Simulation summary

formula  symmetry  theory  result
Ba-Al compound Ba3Al2  Cmmm, #65  DFT-r2SCAN  colour CIELAB (L*) 74; colour CIELAB (a*) 0.00; colour CIELAB (b*) 4; colour CIELAB (C*) 4
potassium sodium tin chloride KNa2Sn2Cl7  Imm2, #44  r2SCAN+rVV10  field gradient Vzz (K) 0.69 ×10²¹ V/m²; field gradient's asymmetry (K) 0.11; quadrupole coupling size (K) 1.00 MHz; highest NQR line (K) 0.502 MHz; field gradient Vzz (Na) 0.27 ×10²¹ V/m²; field gradient's asymmetry (Na) 0.47
Hf-Ti-Bi compound HfTi4Bi  C2/m, #12  DFT-r2SCAN  theoretical band gap 0.00 eV
schafarzikite-type MgSb2O4  -  DFT-r2SCAN  gap slope with pressure -65.9 meV/GPa; theoretical gap slope with log volume 3.75 eV; theoretical least direct gap slope with log volume 3.71 eV; hydrostatic bulk modulus 56.8 GPa